formula  space group  case  method  remark  result
B4 ZnO  -  O vacancy defect paired with Na incorporated on the Zn sublattice, q = 0, S = 1/2, approximate Cs symmetry  HSE06 hybrid DFT  this charge is never the stable one  total spin-up minus spin-down population of the Na atoms 0.09 electrons; total spin-up minus spin-down population of the O atoms 0.32 electrons; total spin-up minus spin-down population of the Zn atoms 0.59 electrons
diamond cubic Si  Fd-3m  Zn on Si's site next to interstitial Na, charge 0, spin 1/2, about Cs symmetry  HSE06 hybrid DFT  probably depends on the cell's size  total spin-up minus spin-down population of the Na atoms 0.02 electrons; total spin-up minus spin-down population of the Si atoms 0.89 electrons; total spin-up minus spin-down population of the Zn atoms 0.10 electrons